Calculated properties

[DFT (PBE)] MgFe2F6 (#12): mass density = 3.94 g/cm3, cohesive energy per atom = 4.47 eV/atom
[DFT (r2SCAN)] SrCrSb (#62): mass density = 5.33 g/cm3, energy above the convex hull of competing phases = 106 meV atom⁻¹, cohesive energy per atom = 3.28 eV/atom
[DFT (r2SCAN)] Ti6IrGe (#200): mass density = 7.25 g/cm3, energy above the convex hull of competing phases = 33 meV atom⁻¹, cohesive energy per atom = 5.41 eV/atom, DOS at EF = 1.17 per eV per atom
[DFT (r2SCAN)] MnRhSn (P63/mmc): mass density = 9.22 g/cm3, energy above the convex hull of competing phases = 19 meV atom⁻¹, cohesive energy per atom = 4.38 eV/atom, DOS at EF = 0.38 per eV per atom
[DFT (r2SCAN)] Hf6W2C7 (#164): mass density = 13.55 g/cm3, energy above the convex hull of competing phases = 49 meV atom⁻¹, cohesive energy per atom = 8.00 eV/atom, DOS at EF = 0.19 per eV per atom
[DFT (r2SCAN)] KNa2Au3As2 (#166): mass density = 7.14 g/cm3, energy above the convex hull of competing phases = -10 meV atom⁻¹, cohesive energy per atom = 2.90 eV/atom
[DFT (r2SCAN)] ThPaO2Cl5 (#63), NSP calculation: mass density = 4.35 g/cm3, cohesive energy per atom = 5.62 eV/atom
[DFT (PBE)] Rb2Li4Ba3H11 (I4/mmm): mass density = 3.06 g/cm3, energy above the convex hull of competing phases = 27 meV atom⁻¹, cohesive energy per atom = 2.35 eV/atom, DOS at EF = 0.05 per eV per atom
[DFT (r2SCAN)] YMgCo4 (#216): mass density = 6.70 g/cm3, energy above the convex hull of competing phases = 15 meV atom⁻¹, cohesive energy per atom = 4.19 eV/atom, DOS at EF = 1.08 per eV per atom
[r²SCAN+rVV10] NaBeN (#62): mass density = 2.18 g/cm3, energy above the convex hull of competing phases = 18 meV atom⁻¹, cohesive energy per atom = 4.03 eV/atom
[DFT (r2SCAN)] KMn2O4 (P21/m): mass density = 3.79 g/cm3, energy above the convex hull of competing phases = -24 meV atom⁻¹, cohesive energy per atom = 4.75 eV/atom
[DFT (r2SCAN)] Ti5Al8 (C2/m): mass density = 3.62 g/cm3, cohesive energy per atom = 4.38 eV/atom, DOS at EF = 0.53 per eV per atom
[r²SCAN+D4] PCl9 (#44): mass density = 2.10 g/cm3, energy above the convex hull of competing phases = 1 meV atom⁻¹
[LAK] ordered Sr0.5Ca2.5P2 (#164): mass density = 2.46 g/cm3
[r²SCAN+U] Li2FeSiO4 (#13): mass density = 4.09 g/cm3, energy above the convex hull of competing phases = 135 meV atom⁻¹
[r²SCAN+rVV10] BeB2C2 (Pmmn): mass density = 2.34 g/cm3, energy above the convex hull of competing phases = 4 meV atom⁻¹, cohesive energy per atom = 6.53 eV/atom
[DFT (r2SCAN)] MgNiAl2 (#63): mass density = 3.66 g/cm3, energy above the convex hull of competing phases = 35 meV atom⁻¹, cohesive energy per atom = 3.76 eV/atom, DOS at EF = 0.33 per eV per atom
[r²SCAN+U] V2F5 (C2/c): mass density = 3.86 g/cm3, energy above the convex hull of competing phases = 26 meV atom⁻¹, DOS at EF = 0.44 per eV per atom
[DFT (r2SCAN)] Ni2PdF6 (#136): mass density = 5.20 g/cm3, energy above the convex hull of competing phases = 13 meV atom⁻¹, cohesive energy per atom = 4.04 eV/atom
[r²SCAN+rVV10] ilmenite-type TlSbO3 (R-3): mass density = 7.21 g/cm3, energy above the convex hull of competing phases = -82 meV atom⁻¹, cohesive energy per atom = 4.17 eV/atom
[r²SCAN+rVV10] AgZn2InTe4 (I-42m): mass density = 5.85 g/cm3, energy above the convex hull of competing phases = 10 meV atom⁻¹, cohesive energy per atom = 2.82 eV/atom
[DFT (PBE)] Co3Se4 (#12): mass density = 7.18 g/cm3, energy above the convex hull of competing phases = 23 meV atom⁻¹, cohesive energy per atom = 3.91 eV/atom, DOS at EF = 0.79 per eV per atom; vs lab value: Co3Se4 (bornhardtite, Fd-3m): density = 6.166 g/cm³ (calculated from X-ray cell)
[r²SCAN+D3] Mg2SI2 (#156): mass density = 3.79 g/cm3, energy above the convex hull of competing phases = 173 meV atom⁻¹
[r²SCAN+rVV10] AuTl2As (#63): mass density = 10.95 g/cm3, energy above the convex hull of competing phases = 30 meV atom⁻¹, cohesive energy per atom = 2.93 eV/atom, DOS at EF = 0.32 per eV per atom